Computed values

crystal	space group	system	theory	calculated largest energy gap near the Fermi level [eV]	calculated energy of the lowest unoccupied state relative to the highest occupied state [eV]
Ba2HFBr2	P-4m2, No. 115	substitutional I impurity at the Br site, site fraction 1/8	M06-SX	5.044	5.044
monoclinic LaTaO4	P21/c	Nb substituting for Ta, 1 in 4	HSE06 hybrid DFT	4.724	4.724
Ga3AlAs2Sb2	Pm, No. 6	neutral interstitial Sb, periodic cell with 32 atoms	HSE06 hybrid DFT	0.358	0.000
Na2ScAgF6	R3	-	HSE06 hybrid DFT	5.262	5.262